First-principles data

PbCl2-type ThS2 (Pnma); r2SCAN; hole effective mass including the polaron correction 0.77 mₑ
Y5IrAg4 (P4/mmm), 193Ir Mössbauer spectrum; r2SCAN; Ir quadrupole splitting -0.22 mm/s
Sr2CaAu2 (P4/mbm), 197Au Mössbauer spectrum; r2SCAN; Au quadrupole splitting 0.81 mm/s; Vzz(Au) 6.98 ×10²¹ V/m²; asymmetry parameter of the electric field gradient at Au 0.79
Mg3BN3 (P63/mmc); r²SCAN+SOC; undoped Seebeck coefficient at 900 K in the density-of-states scattering model -994 μV K⁻¹